Computed values

Hf2CAs [P63/mmc, hexagonal] / PBEsol / density 11.93 g cm⁻³ / energy above the convex hull of competing phases 11 meV atom⁻¹ / DOS(E_F) 0.62 per eV per atom
HoSeBr [Pmmn, orthorhombic], (001) slab / r2SCAN+D4 / surface energy γ 0.09 J/m2
W2Nb5 [R-3m, rhombohedral] / r²SCAN / density 11.43 g cm⁻³ / energy above the convex hull of competing phases 7 meV atom⁻¹ / atomisation energy per atom 6.90 eV per atom / DOS(E_F) 0.97 per eV per atom
ScGeTe3 [R-3, rhombohedral], point defect Va_{Ge}^0 / r2SCAN+rVV10 / net moment change per monovacancy (ΔM_vac) 0.00 μ_B
In7Pd2Ho [I4/mmm, tetragonal] / r²SCAN / average volume per atom 22.7 Å^3/atom
Nb3As [P42/n, tetragonal], (110) slab / r2SCAN+rVV10 / electron work function 3.50 eV
rankinite (tricalcium disilicate), point defect Na_{Ca} / the study of a defect (r2SCAN, against HSE06's band edges, with one trapped carrier's self-interaction removed) / mid-gap defect formation energy in the most favourable chemical-potential limit -0.31 eV
calcium titanium phosphate [R-3, rhombohedral] / HSE06 / ΔH_f -2.77 eV per atom
wolframite-type manganese molybdate [P2/c, monoclinic] / HSE06 / theoretical energy gap 2.16 eV
gamma titanium aluminide / r²SCAN / shear modulus μ 77 GPa / Young's modulus 189 GPa; vs experimental value: TiAl (γ, P4/mmm): shear modulus = 70.1 GPa, Young's modulus = 175 GPa
Hf5N2 [C2/c, monoclinic], Li as a dilute alloying solute / r²SCAN / enthalpy of solution of Li 1.67 eV / solution energy of Li at the solubility limit 1.67 eV / Li-induced volume change per dopant atom -3.4 Å³
MnGa2S4 [I-4] / r²SCAN / shear modulus μ 24 GPa / Young's modulus 62 GPa
Ir11Zn6B5 [Pmm2], (010) surface / r²SCAN / electron work function 4.13 eV
SnMg5Y6 [Cmmm, orthorhombic], (132) slab / r²SCAN / surface energy γ 1.04 J/m2
chalcopyrite In0.5Ga0.5P [I-42d, tetragonal] / an optimally tuned hybrid with spin-orbit coupling / theoretical energy gap 1.95 eV; vs experimental value: In0.5Ga0.5P (phase not stated): band gap = 1.8 eV
Cu7Pd6 [P63/mmc, hexagonal] / r²SCAN / average volume per atom 13.1 Å^3/atom